Simulation summary

SevenNet-0 (machine-learned potential) gives tetragonal Bi$_{2}$Mn$_{2}$Ba (space group I4/mmm, tetragonal) (at p = 0.5 GPa) (remark: doubtful: it relaxed to a cell whose proportions differ from the given one's by over 8%) a volume of 28.4 Å³/atom.
DFT-PBEsol gives orthorhombic Al$_{4}$RhCu$_{3}$ (space group Cmmm, orthorhombic) a bulk resistivity at room temperature of 9.7 μΩ·cm.